Simulation summary

Within r²SCAN, the (001) Al3Fe2 surface (I4/mmm) is found to have a work function of 3.28 eV.
K5Zr8W44Bi8 (P4/mmm) was studied in r2SCAN+rVV10 (remark: the magnetic order is undecided), where its largest atomic moment equals 0.12 μB, its magnetisation equals 0.01 T and its size of the spin polarisation at Fermi level equals 6 %.